Calculated properties

When rhombohedral LaZnPS (R-3m) is calculated with PBEsol, the frequency of the lowest Γ-point optical mode (negative values denote imaginary frequencies) is 58.21 1/cm.
We ran PET-OMat-S (machine-learned potential) on monoclinic FeCo3Pt (P21/m) and found that its frequency of the lowest Γ-point optical mode (negative values denote imaginary frequencies) is 98.68 1/cm.
We ran PET-OMAD-S (machine-learned potential) on monoclinic Ag2CdGeSe3Te (Cm) and found that its frequency of the lowest Γ-point optical mode (negative values denote imaginary frequencies) is 27.48 1/cm.
We ran PBEsol on ZrGe2O6 (P-31m) and found that its frequency of the lowest Γ-point optical mode (negative values denote imaginary frequencies) is 172.3 1/cm.
When Ti3Pt2NiSi3 (P3m1) is calculated with PET-OMat-S (machine-learned potential), the frequency of the lowest Γ-point optical mode (negative values denote imaginary frequencies) is 79.50 1/cm.
We ran PBEsol on K2LaO6At (Fm-3m) and found that its frequency of the lowest Γ-point optical mode (negative values denote imaginary frequencies) is -34.66 1/cm and its extraordinary minus ordinary refractive index is 0.000.
We ran PET-MAD-S 1.6 (machine-learned potential) on trigonal Nb3V4Sn2 (P-3m1) and found that its frequency of the lowest Γ-point optical mode (negative values denote imaginary frequencies) is 84.88 1/cm.
We ran PET-OMat-S (machine-learned potential) on monoclinic ordered Sc0.25In0.25Al0.5N (C2/m) and found that its frequency of the lowest Γ-point optical mode (negative values denote imaginary frequencies) is 162.2 1/cm.
When orthorhombic Sc3NiCu2 (Cmmm) is calculated with MACE-MPA-0 (machine-learned potential), the frequency of the lowest Γ-point optical mode (negative values denote imaginary frequencies) is 51.75 1/cm.
When tetragonal Hf2PdAu3 (P4mm) is calculated with MACE-MPA-0 (machine-learned potential), the frequency of the lowest Γ-point optical mode (negative values denote imaginary frequencies) is 68.69 1/cm.
We ran MACE-MPA-0 (machine-learned potential) on hexagonal Ca3MnGa3Ge2 (P-62m) and found that its frequency of the lowest Γ-point optical mode (negative values denote imaginary frequencies) is 79.25 1/cm.
When orthorhombic Pd8Ga2Ge (Immm) is calculated with PET-OMAD-S (machine-learned potential), the frequency of the lowest Γ-point optical mode (negative values denote imaginary frequencies) is 77.08 1/cm.
We ran PBEsol on hexagonal Ti6CoS2 (P-62m) and found that its frequency of the lowest Γ-point optical mode (negative values denote imaginary frequencies) is 151.8 1/cm.
When orthorhombic FeNi5 (Pmmm) is calculated with PBEsol, the frequency of the lowest Γ-point optical mode (negative values denote imaginary frequencies) is 109.8 1/cm.
We ran PBEsol on tetragonal Co2NiCu2 (I4mm) and found that its frequency of the lowest Γ-point optical mode (negative values denote imaginary frequencies) is 115.8 1/cm.
When tetragonal BaPd2InGe (P4/nmm) is calculated with PET-OMAD-S (machine-learned potential), the frequency of the lowest Γ-point optical mode (negative values denote imaginary frequencies) is 32.29 1/cm.